Calculated properties

Fe-doped polar orthorhombic HfO2 (Pca2₁) with Fe on 6.25% of cation sites and charge-compensating vacancies on 1.56% of O sites, zero stress, one Hf30Fe2O63 special quasirandom structure (SQS) by r²SCAN+rVV10 => cell volume divided by the number of cation sites 33.01 Å^3, avg. polar displacement of anions vs. ideal fluorite lattice sites 0.267 angstrom, net cell spin moment with initial moments aligned parallel 10 Bohr magnetons
gaseous LaCp3(NMe3) by PBE0-D3(BJ) => dipole moment of the molecule, μ 4.28 D, HOMO eigenvalue -5.65 eV, calculated E_LUMO − E_HOMO 5.22 eV, ZPE correction to the electronic energy 981.2 kJ/mol, standard-state entropy at 298 K 616 J/(mol K), strongest infrared absorption peak, harmonic wavenumber 777 1/cm
the gas-phase reaction HfCp2Cl2 + cyclo[NHSiH2NHSiH2] → Hf(cyclo[NSiH2NHSiH2])CpCl2 + CpH, second reactant: a molecular model of a silazane ring of two Si; surface modeled: silicon nitride by transition-state theory with Eckart tunneling on PW6B95-D3(BJ)//ωB97X-D3(BJ) (remark: not checked against measurements; a structure keeps a stray imaginary mode) => log₁₀ of the rate coefficient in cm³ molecule⁻¹ s⁻¹ at 100 °C in the high-pressure limit -32.0, log₁₀ of the rate coefficient in cm³ molecule⁻¹ s⁻¹ at 200 °C in the high-pressure limit -28.6, log₁₀ of the rate coefficient in cm³ molecule⁻¹ s⁻¹ at 300 °C in the high-pressure limit -26.3, log₁₀ of the rate coefficient in cm³ molecule⁻¹ s⁻¹ at 400 °C in the high-pressure limit -24.7
bare Mo(110), ordered monolayer of the amine C12H27N (R-NH2 → RNH2*, R = dodecyl), 4.09 molecules per nm², 2 per cell by rev-vdW-DF2 (remark: not checked against measurements) => per-molecule reaction energy ΔEr (from the uncoated surface and gaseous reactant, ΔEr < 0 favorable) -1.98 eV, ΔE_rxn per unit area (vs uncoated surface + gas, negative if exothermic) -8.1 eV/nm², work function of the unfunctionalized surface 4.84 eV
amorphous InGaZnO4, O atom (bonded to 2 In, 1 Ga and 1 Zn; 2.45 Å from the defect) at an O vacancy holding one H (charge -1; as H on metal; the missing O was bonded to 2 In, 1 Ga and 1 Zn; nearest metals In at 2.1 Å, Ga at 2.1 Å, Zn at 2.2 Å, In at 2.3 Å and Zn at 3.3 Å) by r2SCAN (remark: not checked against measurements; a learned potential made the glass; it may ionize in a larger cell; metals trap two of the electrons, and in HSE06 such forms are almost never as stable as charge +1; without the cell's charged background, about 0.2 eV higher per unit of positive charge; with the core hole its sign may differ) => initial-state chemical shift of the O 1s binding energy from its mean in the defect-free film 0.20 eV, defect-induced initial-state shift in the O 1s binding energy of the same atom -0.11 eV
alpha-aluminum(III) oxide, In_Al, charge +1, spin 1/2, about C1 symmetry, nucleus: Al with 6 O at 1.85 to 1.97 Å, 3.33 Å from the atom with the most spin by PBEsol on HSE06 geometries (remark: the sign means little, as η is near 1) => ²⁷Al nuclear quadrupole coupling constant (NQCC) -1.92 MHz
monoclinic zirconium(IV) oxide (P21/c), C_O, charge +1, spin 1/2, on the O site with 3 Zr at a mean 2.09 Å, about C1 symmetry, nucleus: Zr with 7 O at 2.04 to 2.31 Å, 3.22 Å from the atom with the most spin by r²SCAN on HSE06 geometries (remark: this charge is never the stable one; the isotropic part is numerically unsure by about 3 MHz; the isotropic part lacks core polarization; in a test radical the isotropic part was over 25% off the all-electron value) => a_iso(⁹¹Zr) -11.4 MHz
gaseous Ge(vinyl), name: vinylgermanium by ωB97M-V//ωB97X-D3(BJ) => energy change of the cation on relaxation from the neutral geometry -0.16 eV, energy of the optimised anion relative to the vertically formed anion -0.12 eV
AlO adsorbed on W(110) by rev-vdW-DF2 => nearest surface W distance from adsorbate Al 2.66 angstrom, nearest surface W distance from adsorbate O 2.11 angstrom, intramolecular Al–O bond length of the adsorbed species 1.97 angstrom
removal of one neutral NH2 fragment from the free AlF(NH2)2⁻ ion to leave AlF(NH2)⁻ by ωB97M-V//ωB97X-D3(BJ) (remark: not checked against measurements; the ion is at best metastable) => dissociation energy D_0 2.87 eV
amorphous In-Zn oxide (In:Zn = 1:3), Zn atom (bonded to 4 O at 1.97 to 2.10 Å), defect-free, quenched sample 3 by LAK on r²SCAN geometries (remark: such values missed their lab check; a learned potential made the glass) => ⁶⁷Zn NMR quadrupolar coupling parameter C_Q 16.7 MHz
isolated neutral B–Ca atom pair, lowest electronic state found, classical scattering, repulsive part of the potential, B projectile on a stationary Ca target, lab-frame energy by scalar-relativistic r²SCAN (remark: not checked against measurements) => stopping cross section due to elastic nuclear collisions at 127 eV 84.6 eV Å², stopping cross section due to elastic nuclear collisions at 381 eV 133 eV Å², stopping cross section due to elastic nuclear collisions at 1270 eV 174 eV Å², stopping cross section due to elastic nuclear collisions at 3809 eV 198 eV Å²
amorphous indium gallium zinc oxide with an atomic ratio of In:Ga:Zn = 3:1:1, O atom (bonded to 2 In and 1 Ga; 2.79 Å from the defect) at an O vacancy holding one H (charge +1; as H on metal; the missing O was bonded to 3 In and 1 Ga; nearest metals Ga at 2.0 Å, In at 2.3 Å, In at 2.4 Å, In at 2.5 Å and In at 2.9 Å) by LAK on r²SCAN geometries (remark: such values missed their lab check; a learned potential made the glass) => NQCC C_Q for ¹⁷O 4.09 MHz
aqueous reaction H2O + [SiF3(OB(OH)3)]⁻ → [B(OH)4]⁻ + SiF3(OH), undissociated solutes at 1 mol L⁻¹ in pure water, no explicit solvent molecules by r²SCAN-D4/SMD//B3LYP-D4 (remark: checked against only a few measurements) => reaction free energy at 25 °C 26.8 kJ/mol
amorphous HfO2 with 6.7 OH per nm², (cyclopentadienyl)trimethoxohafnium adsorbed, 1.19 nm² cell, gas at 10 Pa by transition-state theory on r²SCAN+rVV10 (remark: not checked against measurements; one patch of a glass that a learned potential made) => log10 of the fractional coverage of physisorbed or chemisorbed intact molecules in equilibrium with the gas at 250 °C, not counting reactions 0.0
lone strontium (Sr) atom on free-standing monolayer h-BN with a six-atom vacancy cluster forming one ring by r²SCAN+rVV10 (remark: not checked against measurements; the atom falls into the opening, which then holds it; leaving the opening costs more) => trans-sheet penetration energy barrier measured from the as-landed position 0.00 eV